Calculated properties

Compound & Symmetry & System & measured & Theory & Remark & Result \\
\hline
TiIrO4 & Pmmm & N substituting for O (next to 1 Ir and 2 Ti), 1 in 16 & - & DFT-PBE & - & ΔE$_{sub}$ 3.68 eV \\
ordered AlP$_{0.8}$As$_{0.2}$ & R3m, no. 160 & (11-20) surface plane, 7.8 Å film & - & DFT-HSE06 & - & calculated direct band gap 2.218 eV \\
wurtzite GaP & P6$_3$mc, no. 186 & (10-10) surface plane, 6.7 Å film & GaP (F-43m): electron affinity 4 eV (300 K) & DFT-PBE & - & conduction band minimum below the vacuum level 3.77 eV \\
AgCuAl2 & - & (110) film, about 8 Å thick, with Au for the outermost Ag & - & DFT-PBE & doubtful & electronic DOS in a window of about ±0.2 eV centered on the Fermi energy 0.340 states/eV per atom \\
ZrTi$_2$N$_3$ & I4/mmm, no. 139 & neutral Ti vacancy (V$_{Ti}$), 30-atom cell, from the pure elements & - & BLYP & doubtful: it includes the strain energy of another functional's geometry & formation energy 1.83 eV \\
FePd & R-3m, no. 166 & Co incorporated on the Fe sublattice (Co$_{Fe}$), 1 in 16 & - & MACE-MPA-0 (machine-learned potential) & - & ΔE$_{sub}$ 0.02 eV \\
CuSnF$_6$ & P-1, no. 2 & - & - & DFT-PBEsol & - & a-axis lattice constant 5.104 Å; cell length b 5.197 Å; c-axis length 5.410 Å \\
fully lithiated graphite (LiC$_6$) & - & (10-10) surface plane, 11.2 Å film & - & PET-OMat-S (machine-learned potential) & - & surface energy γ 3.78 J/m^2 \\